{"compound": "Sn2Ge3Te5", "space_group": "C2/m", "method": "MACE-MPA-0 (machine-learned potential)", "remark": "without LO-TO splitting", "highest phonon wavenumber at q = 0 (without LO–TO splitting) [cm-1]": 137}
{"compound": "LaMnSi", "space_group": "P4/nmm", "system": "ISPIN = 1", "method": "DFT-PBE", "remark": "doubtful: it includes the strain energy of another functional's geometry", "energy relative to the FM-initialized state [meV per Mn atom]": 167.0}
{"compound": "Bi3SbTe6", "space_group": "R3m", "system": "(0001) plane strained biaxially by +2%, remaining dimensions unchanged", "method": "PBE+D3(BJ)", "remark": "doubtful: the gap is so narrow that the bands may be crossed or inverted", "calculated band gap Eg [eV]": 0.1}
{"compound": "diamond (C)", "system": "ε_biax = +3% in the (001) plane", "method": "DFT (LDA)", "remark": "without LO-TO splitting", "highest phonon wavenumber at q = 0 (without LO–TO splitting) [cm-1]": 1282, "measured": "unstrained C (diamond, Fd-3m): highest zone-centre phonon = 1331 cm⁻¹ (Raman)"}